First-principles data

| crystal | space group | functional | formation energy per atom [eV per atom] |
|---|---|---|---|
| CoPtAl2 | R3, no. 146 | SevenNet-l3i5 (machine-learned potential) | -0.79 |
| CaSbTe2F | P4/nmm | r²SCAN+D3(BJ) | -1.66 |